Computed values

Compound; Case; Method; Remark; Result
amorphous In-Ga oxide (In:Ga = 1:1); "Ga atom (bonded to 4 O; 3.77 Å from the defect) at an O vacancy holding two H (charge +2; as one H on metal and a hydroxyl; the missing O was bonded to 2 In and 1 Ga; nearest metals Ga at 1.8 Å, In at 2.3 Å, In at 2.9 Å, In at 3.7 Å and Ga at 3.7 Å)"; DFT (r2SCAN); "not checked against measurements; a learned potential made the glass; without the cell's charged background, about 0.2 eV higher per unit of positive charge; with the core hole its sign may differ"; "Ga 1s XPS binding energy shift (initial-state approximation) referenced to the mean of all Ga sites in the defect-free film 0.09 eV; Ga 1s BE shift (initial state only, same atom, defective minus pristine) -0.09 eV"
a-InGaZnO (In:Ga:Zn = 2:1:3); "metal with a share of the trapped electrons at an O vacancy holding one H (charge -1; with two electrons trapped on metals)"; HSE06 ΔSCF on r²SCAN geometries; "not checked against measurements; a learned potential made the glass; most sites may ionize in a larger cell; some sites aren't minima in HSE06; some sites include a lasting rearrangement of the glass; most sites are probably less stable than at charge +1"; "1σ spread of the In 3d core-level binding-energy shift over 27 sites where that atom is In 0.31 eV; 1σ spread of the Zn 2p core-level binding-energy shift over 10 sites where that atom is Zn 0.33 eV"